Calculated properties

Cu2GaAlO4 (P-3m1), (10-10) surface, 10.1 Å film by DFT (r2SCAN) -> electron affinity χ 3.76 eV
α-quartz SiO2 (P3221), (0001) slab, d_slab = 7.3 Å by RPBE+D3 (remark: doubtful: it includes the strain energy of another functional's geometry) -> γ_surf 2.25 J/m^2; vs measured: SiO2 (quartz, P3121): mean surface energy 0.78 J/m² (powder)
CdSnCl6, atomically thin sheet by DFT (PBE) -> electron affinity χ 4.99 eV
Nb3WSi8 (Immm), neutral Si vacancy (site 1 of 3), 36-site supercell, all Δμ = 0 relative to the elemental phases by DFT (r2SCAN) -> energy of formation 2.95 eV
ordered Si1.5Ge0.5C (P3m1), Bi incorporated on the Ge sublattice, site fraction 1/4 by PBE+D3(BJ) -> N(E) within ~0.4 eV of E_F 0.163 states/eV per atom
FeB (Pnma), (001) slab, d_slab = 9.9 Å by DFT (r2SCAN) -> N(E) within ~0.2 eV of E_F 0.510 states/eV per atom, spin polarization near the Fermi level -40.34 %, largest local magnetic moment (spin contribution) 2.506 Bohr magnetons
rock-salt NaF (Fm-3m), S incorporated on the F sublattice, site fraction 1/16 by DFT (PBEsol) -> cell length a 4.726 Å, mean dopant-site bond length (CN = 6) 2.568 Å, change in average atomic volume 6.534 %
Y2HfSiO7 (Cm) by DFT (PBEsol) -> cell length a 6.781 Å, b-axis lattice constant 9.188 Å, c 5.177 Å, volumetric mass density 5.205 g/cc, mean nearest-neighbour distance 1.853 Å, ∠(a, c) of the conventional cell 100.9 deg
CaGe2 (P-3m1), (11-20) slab, d_slab = 10.1 Å by DFT (PBE) -> workfunction 4.03 eV
C15 HfV2 (Fd-3m), Ta substituting for Hf, 1 in 8 by DFT (r2SCAN) -> cell length a 7.271 Å, mean dopant-site bond length (CN = 16) 2.997 Å, change in average atomic volume -0.865 %
In2CS (R3m) by MACE-MPA-0 (machine-learned potential) -> mean atomic volume 21.3 A^3/atom
Mo2SBr2 (Cmcm), neutral native Mo interstitial, 30-site supercell, all Δμ = 0 relative to the elemental phases by optB88-vdW (remark: doubtful: it includes the strain energy of another functional's geometry) -> energy of formation 3.59 eV